Simulation summary

| crystal | space group | case | functional | result |
|---|---|---|---|---|
| CaLaCu4Ge4 | C2/m | - | DFT-PBE | formation energy from the elements -0.5 eV per atom |
| ordered GaP₀.₄As₀.₆ | Imm2 | -2% uniaxial strain along [010] | GFN1-xTB (tight binding) | energy relative to the unstrained structure 2.701 meV per atom; uniaxial stress (tension positive) -1.903 GPa |
| GaInCu₂O₄ | C2/m | +2% uniaxial strain along [001], other dimensions held | DFT-r2SCAN | energy relative to the unstrained structure 3.402 meV per atom; uniaxial stress (tension positive) 4.361 GPa |
| MgPb2Se2Te | Imm2 | -0.75% biaxial strain in the (010) plane | DFT-PBEsol | lattice constant a 4.180 Å; cell parameter along the b axis 6.179 Å; lattice parameter c 12.71 Å; theoretical density 7.330 g cm⁻³; mean NN distance 2.865 Å; shortest bond length from Pb to its first coordination sphere 2.938 Å |